Calculated properties

Mg2CdO3 (P42/mmc); GGA-PBEsol; formation energy -2.0 eV per atom